Simulation summary

formula  symmetry  system  method  remark  result
Si-I  -  Te_{Si}–Cᵢ pair, charge +2, C1 symmetry, local vibrational mode: the 5th highest of 5, mostly of atoms other than the defect's C  r2SCAN meta-GGA  -  share of the mode's kinetic energy (on a nearby Si, the higher in share of 2 such) 0.23; share of the mode's kinetic energy (on a Si 1.91 Å from the defect's C) 0.19; share of the mode's kinetic energy (on a Si 1.95 Å from the defect's C) 0.10; share of the mode's kinetic energy (on a nearby Si, the lower in share of 2 such) 0.07; share of the mode's kinetic energy (on the defect's C) 0.07; share of the mode's kinetic energy (on a Si 1.93 Å from the defect's C) 0.02
4H-SiC  P63mc  Mg on Si's site next to interstitial H, 4H polytype, charge -1, Cs symmetry, local vibrational mode: the 2nd highest of 3, a bend or wag of H across its bond to C  r2SCAN meta-GGA  -  share of the mode's kinetic energy (on the defect's H) 0.85; share of the mode's kinetic energy (on a C 1.09 Å from the defect's H) 0.11; share of the mode's kinetic energy (on a Mg 1.73 Å from the defect's H) 0.03; angle of the motion from the c axis (for the defect's H) 66 degrees
monoclinic HfO₂  P2₁/c  C_{O}–Sr_{Hf} pair, charge +4, at a 3-fold site of O, C1 symmetry, local vibrational mode: the highest of 4, mainly a stretch of O-C  r2SCAN meta-GGA  -  share of the mode's kinetic energy (on the defect's C) 0.74; share of the mode's kinetic energy (on an O 1.28 Å from the defect's C, the higher in share of 2 such) 0.17; share of the mode's kinetic energy (on an O 1.28 Å from the defect's C, the lower in share of 2 such) 0.05; share of the mode's kinetic energy (on an O 1.29 Å from the defect's C) 0.04
alpha-quartz SiO₂  -  B_{Si}–Naᵢ pair, charge 0, C1 symmetry, local vibrational mode: the 3rd highest of 3, in a phonon gap  r2SCAN meta-GGA  may lie within the host's longitudinal optical band  share of the mode's kinetic energy (on the defect's B) 0.65; share of the mode's kinetic energy (on a nearby Si) 0.10; share of the mode's kinetic energy (on an O 1.45 Å from the defect's B) 0.04; share of the mode's kinetic energy (on an O 1.50 Å from the defect's B) 0.03; share of the mode's kinetic energy (on an O 1.51 Å from the defect's B) 0.02; share of the mode's kinetic energy (on an O 1.43 Å from the defect's B) 0.02